Computed values

* Pd6Ge2As (10-10) surface (P-62m, #189), 17.8 Å thick film: rev-vdW-DF2 theoretical bandgap 0.0 eV